Calculated properties

HSE06 gives V_Si in 9R-barium metasilicate (6c position, (x, y, z) = (0, 0, 0.38)) (remark: further charges may be stable) a transition level (0/−2) above Ev of 0.76 eV, a transition level (−2/−4) above Ev of 1.43 eV and a transition level (−2/−4) below Ec of 3.88 eV.

r²SCAN+rVV10 with HSE06 band edges predicts that O_Br in CsNb4Br11 in Pmma (on the 4j site with fractional coordinates 0.09, 0.5, 0.22) has an acceptor level (0/−1) above Ev of 0.75 eV and an acceptor level (0/−1) below Ec of 0.34 eV.

r²SCAN with HSE06 band edges predicts that Mg on Sm's site in Sm2Ti2O5S2 in I4/mmm (remark: further charges may be stable; 4f levels left out) has an acceptor level (0/−1) above Ev of 0.24 eV.

r²SCAN+rVV10 with HSE06 band edges gives Mn_Ga in Ag2InGaSe4 in I-4 (remark: further charges may be stable) an acceptor level (0/−1) above Ev of 0.57 eV and an acceptor level (0/−1) below Ec of 0.62 eV.

HSE06 predicts that v_V in AgMgVO4 in Pnma (remark: further charges may be stable) has a transition level (+2/0) above Ev of 0.82 eV, a transition level (+2/0) below Ec of 3.00 eV, a transition level (0/−2) above Ev of 1.78 eV and a transition level (0/−2) below Ec of 2.03 eV.

r²SCAN with HSE06 band edges gives V on Mg's site in Mg6CdZnO8 in P4/mmm (site 1b at 0 0 0.5) a double donor level (+2/+1) above Ev of 0.58 eV, a double donor level (+2/+1) below Ec of 2.38 eV, a donor level (+1/0) above Ev of 1.88 eV and a donor level (+1/0) below Ec of 1.08 eV.

HSE06 predicts that N_O in non-crystalline O-In (40 at.% In, balance O) (mean of the individual site values) (remark: this method failed its lab check; a learned potential made the glass) has a donor level (+1/0) above Ev of 1.94 eV, a donor level (+1/0) below Ec of 0.18 eV, an acceptor level (0/−1) above Ev of 1.55 eV, an acceptor level (0/−1) below Ec of 0.57 eV, a transition level (+1/−1) above Ev of 1.74 eV and a transition level (+1/−1) below Ec of 0.38 eV.

r²SCAN+rVV10 with HSE06 band edges predicts that B_i in Tl3BSe3 in P21/m (remark: further charges may be stable) has a transition level (+3/+1) above Ev of 0.16 eV, a transition level (+3/+1) below Ec of 1.07 eV, a donor level (+1/0) above Ev of 0.53 eV, a donor level (+1/0) below Ec of 0.70 eV, an acceptor level (0/−1) above Ev of 0.84 eV and an acceptor level (0/−1) below Ec of 0.39 eV.

r2SCAN gives a nearest-neighbor Sr_Zr–Cl_O pair in monoclinic zirconium dioxide in P21/c a transition level (+4/+3) above Ev of -0.30 eV and a double acceptor level (−1/−2) above Ev of 4.24 eV.

r²SCAN with HSE06 band edges gives Cl_O in RbH2PO2 (rubidium hypophosphite) in Pnma (remark: further charges may be stable) a transition level (+1/−1) above Ev of 3.60 eV and a transition level (+1/−1) below Ec of 3.18 eV.

DD-RSH-CAM gives V_Te in 2H-tungsten telluride in P63/mmc an acceptor level (0/−1) above Ev of 0.97 eV and an acceptor level (0/−1) below Ec of 0.23 eV.

PBE0 gives a nearest-neighbor Si_Al–N_O pair in rhombohedral LAO (remark: N_O–Si_Al(+5) may not be converged) a transition level (+5/+4) above Ev of 0.58 eV.

r²SCAN with HSE06 band edges gives interstitial Bi in BiTaO4 in Pnna (remark: further charges may be stable) a transition level (+5/+4) above Ev of 0.89 eV.

r²SCAN with HSE06 band edges predicts that Nd_Li in LiTlNd2Mo4O16 in C2/c (remark: further charges may be stable; 4f levels left out) has a donor level (+1/0) above Ev of 3.06 eV and a donor level (+1/0) below Ec of 0.75 eV.

r²SCAN+rVV10 with HSE06 band edges predicts that V_Ga in InGaS3 in Cmc21 (remark: further charges may be stable) has a double acceptor level (−1/−2) above Ev of 1.73 eV and a double acceptor level (−1/−2) below Ec of 1.04 eV.

In the lab, SnO2 (rutile, P42/mnm) shows a defect level below the conduction band of 0.034 eV (for Sb, donor, donor density 9.2e15 cm-3). HSE06 predicts that Sb on Sn's site in rutile SnO2 in P42/mnm (remark: further charges may be stable) has a donor level (+1/0) above Ev of 2.81 eV.

DD-RSH-CAM gives V_Te in orthorhombic ruthenium ditelluride a double acceptor level (−1/−2) above Ev of 0.54 eV and a double acceptor level (−1/−2) below Ec of 0.41 eV.

DD-RSH-CAM predicts that interstitial H in RhPSe in P213 has a transition level (+1/−1) above Ev of 1.03 eV and a transition level (+1/−1) below Ec of 0.63 eV.

r²SCAN with HSE06 band edges gives Cu_Mg in MgSeO4 (magnesium selenate) in Pnma (remark: further charges may be stable) a donor level (+1/0) above Ev of 1.23 eV, a donor level (+1/0) below Ec of 4.39 eV, an acceptor level (0/−1) above Ev of 4.24 eV and an acceptor level (0/−1) below Ec of 1.38 eV.

r²SCAN with HSE06 band edges gives Gd_Cu in Cu2AlBS4 in I-4 (2c position, (x, y, z) = (0, 0.5, 0.25)) (remark: 4f levels left out) a double donor level (+2/+1) above Ev of 1.54 eV, a double donor level (+2/+1) below Ec of 1.46 eV, a donor level (+1/0) below Ec of 0.61 eV and an acceptor level (0/−1) below Ec of 0.26 eV.

r2SCAN gives a nearest-neighbor V_O–V_O pair in beta-gallium(III) oxide in C2/m a transition level (+2/0) above Ev of 2.01 eV.

HSE06 gives Zr_Ga in GaAs (gallium(III) arsenide) a donor level (+1/0) above Ev of 1.05 eV and a donor level (+1/0) below Ec of 0.30 eV.

HSE06 gives interstitial As in In2AsP in P-4m2 a donor level (+1/0) above Ev of 0.81 eV and a donor level (+1/0) below Ec of 0.07 eV.

HSE06 predicts that interstitial Pt in Pt2SnS6 in C2/m (remark: further charges may be stable) has a double donor level (+2/+1) above Ev of 1.13 eV and a double donor level (+2/+1) below Ec of 0.79 eV.